{"formula": "amorphous In-Ga mixed oxide with a molar In-to-Ga ratio of 1:5", "case": "Ga atom (with a share of the trapped electrons; neighbours O at 1.86, 1.88 and 1.91 Å; nearest metal Ga at 2.43 Å; 3.22 Å from the defect) at an O vacancy holding one H (charge -1; as H on metal; the missing O was bonded to 3 Ga; nearest metals Ga at 1.9 Å, Ga at 2.0 Å, Ga at 2.6 Å, Ga at 3.2 Å and Ga at 3.4 Å)", "xc": "r²SCAN ΔSCF", "remark": "not checked against measurements; a learned potential made the glass; metals trap two of the electrons, and in HSE06 such forms are almost never as stable as charge +1; without the cell's charged background, about 0.2 eV higher per unit of positive charge", "core-level Ga 2p binding-energy shift (relative to its element's mean in the defect-free film) [eV]": -0.81}
{"formula": "amorphous In-Ga-Zn oxide (In:Ga:Zn = 3:1:2)", "case": "Ga atom (neighbours O at 1.84, 1.85 and 1.89 Å; H at 1.55 Å; nearest metal Ga at 3.00 Å; 1.55 Å from the defect) at an O vacancy holding one H (charge -1; as H on metal; the missing O was bonded to 2 In and 1 Ga; nearest metals Ga at 1.8 Å, In at 2.2 Å, In at 2.4 Å, Ga at 3.4 Å and Zn at 3.5 Å)", "xc": "r²SCAN ΔSCF", "remark": "not checked against measurements; a learned potential made the glass; it may ionize in a larger cell; metals trap two of the electrons, and in HSE06 such forms are almost never as stable as charge +1; without the cell's charged background, about 0.2 eV higher per unit of positive charge", "core-level Ga 2p binding-energy shift (relative to its element's mean in the defect-free film) [eV]": -0.06}
{"formula": "non-crystalline In–Ga–Zn oxide with [In]:[Ga]:[Zn] = 1:3:2", "case": "Ga atom (neighbours O at 1.87, 1.88 and 1.92 Å; H at 1.59 Å; nearest metal Zn at 2.85 Å; 1.59 Å from the defect) at an O vacancy holding two H (charge +2; as one H on metal and a hydroxyl; the missing O was bonded to 1 Ga and 3 Zn; nearest metals Ga at 1.7 Å, Zn at 2.1 Å, Zn at 2.2 Å, Zn at 2.7 Å and Ga at 3.0 Å)", "xc": "r²SCAN ΔSCF", "remark": "not checked against measurements; a learned potential made the glass; includes a lasting rearrangement of the glass; without the cell's charged background, about 0.2 eV higher per unit of positive charge", "core-level Ga 2p binding-energy shift (relative to its element's mean in the defect-free film) [eV]": 0.49}
{"formula": "amorphous Al2O3 on amorphous In3GaZn2O8", "case": "Ga atom (bonded to 4 O at 1.81 to 1.90 Å; 2.5 Å from the defect's centre; 3.3 Å into the amorphous In3GaZn2O8 from the interface) at an O vacancy (charge +2; 2.8 Å into the amorphous In3GaZn2O8 from the interface) in a stack", "xc": "PBEsol ΔSCF on HSE06 geometries", "remark": "atoms' shifts narrowly missed their lab check; one small model of the interface; includes a wider rearrangement of the stack; atoms move off their sites", "core-level Ga 2p binding-energy shift (relative to the mean line inside the amorphous In3GaZn2O8 without the defect) [eV]": 0.26, "initial-state part of the Ga 2p shift (relative to the mean line inside the amorphous In3GaZn2O8 without the defect) [eV]": 0.32, "final-state (screening) part of the Ga 2p shift (relative to the mean line inside the amorphous In3GaZn2O8 without the defect) [eV]": -0.06}
{"formula": "amorphous In-Ga mixed oxide with a molar In-to-Ga ratio of 2:1", "case": "Ga atom (neighbours O at 1.90, 1.91, 1.97 and 2.02 Å; H at 1.72 Å; nearest metal Ga at 3.11 Å; 1.72 Å from the defect) at an O vacancy holding one H (charge +1; as H on metal; the missing O was bonded to 1 In and 2 Ga; nearest metals Ga at 2.1 Å, Ga at 2.5 Å, In at 3.1 Å, Ga at 3.2 Å and Ga at 3.6 Å)", "xc": "r²SCAN ΔSCF", "remark": "not checked against measurements; a learned potential made the glass; without the cell's charged background, about 0.2 eV higher per unit of positive charge", "core-level Ga 2p binding-energy shift (relative to its element's mean in the defect-free film) [eV]": 0.01}
{"formula": "GaN", "case": "P-O pair (P_N–O_N), charge +1, atom: Ga with 2 N at 1.91 Å, 1 O at 2.02 Å and 1 P at 2.20 Å, 2.0 Å from the defect", "xc": "r²SCAN ΔSCF", "remark": "such values missed their lab check, which had only other elements", "core-level Ga 2p binding-energy shift (relative to the perfect crystal) [eV]": 0.77, "initial-state part of the Ga 2p shift (relative to the perfect crystal) [eV]": 0.92, "final-state (screening) part of the Ga 2p shift (relative to the perfect crystal) [eV]": -0.15}
{"formula": "SiO₂/GaN structure with polar interfaces", "case": "Ga atom (bonded to 4 N at 1.89 to 2.20 Å; 2.0 Å from the defect's centre; 3.2 Å into the GaN from the interface at the N face (000-1) of GaN) at interstitial H (charge +1; 5.2 Å into the GaN from the interface at the N face (000-1) of GaN) in a stack", "xc": "PBEsol ΔSCF on HSE06 geometries", "remark": "atoms' shifts narrowly missed their lab check; one small model of the interface", "core-level Ga 2p binding-energy shift (relative to the mean line inside the GaN without the defect) [eV]": 0.99, "initial-state part of the Ga 2p shift (relative to the mean line inside the GaN without the defect) [eV]": 1.03, "final-state (screening) part of the Ga 2p shift (relative to the mean line inside the GaN without the defect) [eV]": -0.04}
{"formula": "beta-Ga₂O₃", "case": "Ge-C pair (Ge_Ga–C_O), charge +1, on the O site with 3 Ga at 1.84 to 1.94 Å and the Ga site with 4 O at 1.84 to 1.87 Å, atom: Ga with 5 O at 1.95 to 2.20 Å and 1 C at 2.00 Å, 2.0 Å from the defect", "xc": "PBEsol ΔSCF on r²SCAN geometries", "remark": "such values missed their lab check, which had only other elements", "core-level Ga 2p binding-energy shift (relative to the same site in the perfect crystal) [eV]": -0.07, "core-level Ga 2p binding-energy shift (relative to the mean over Ga's sites in the perfect crystal) [eV]": -0.13}
{"formula": "amorphous InGaZnO4 (cooled at 270 K/ps)", "case": "Ga atom (neighbours O at 1.82, 1.83, 1.89 and 1.90 Å; nearest metal Ga at 2.81 Å), defect-free, quenched sample 6", "xc": "r²SCAN ΔSCF", "remark": "not checked against measurements; a learned potential made the glass", "core-level Ga 2p binding-energy shift (relative to its element's mean in the defect-free film) [eV]": -0.01}
{"formula": "amorphous In-Ga oxide (In:Ga = 3:1)", "case": "Ga atom (neighbours O at 1.87, 1.91, 1.95, 1.95 and 2.04 Å; nearest metal In at 2.99 Å; 2.52 Å from the defect) at interstitial H (charge +1; as a hydroxyl; nearest metals Ga at 2.4 Å, In at 2.5 Å, Ga at 2.5 Å, In at 2.6 Å and In at 3.3 Å)", "xc": "r²SCAN ΔSCF", "remark": "not checked against measurements; a learned potential made the glass; without the cell's charged background, about 0.2 eV higher per unit of positive charge", "core-level Ga 2p binding-energy shift (relative to its element's mean in the defect-free film) [eV]": -0.01}
{"formula": "GaP", "case": "P monovacancy, charge -1, atom: Ga with 4 P at 2.34 to 2.38 Å, 4.6 Å from the defect", "xc": "PBEsol ΔSCF on r²SCAN geometries", "remark": "such values missed their lab check, which had only other elements", "core-level Ga 2p binding-energy shift (relative to the perfect crystal) [eV]": -0.34}
{"formula": "amorphous Ga-Zn oxide (Ga:Zn = 1:1)", "case": "Ga atom (with a share of the trapped electrons; neighbours O at 1.80, 1.88 and 1.90 Å; nearest metal Zn at 2.56 Å; 1.65 Å from the defect) at an O vacancy (charge 0; the missing O was bonded to 1 Ga and 3 Zn; nearest metals Zn at 1.5 Å, Ga at 1.7 Å, Zn at 1.8 Å, Zn at 2.5 Å and Ga at 3.3 Å)", "xc": "HSE06 ΔSCF on r²SCAN geometries", "remark": "not checked against measurements; a learned potential made the glass", "core-level Ga 2p binding-energy shift (relative to its element's mean in the defect-free film) [eV]": -0.55}